Formula	Case	Method	Remark	Infrared band strength per cell for out-of-plane polarisation [km/mol]
α-cristobalite SiO<sub>2</sub>(101) surface with 4.9 single silanol groups per nm²	band of the antisymmetric C-H stretch of CH3 bonded to Si (6 modes per cell) at the reacting site before the step O-SiMe3* + AlCl3 → O-AlCl2* + SiMe3Cl (earlier: SiMe3(NMe2) binds at O-H and loses NMe2 as HNMe2), 1.6 nm² per periodic cell	PBEsol	not checked against measurements	7.8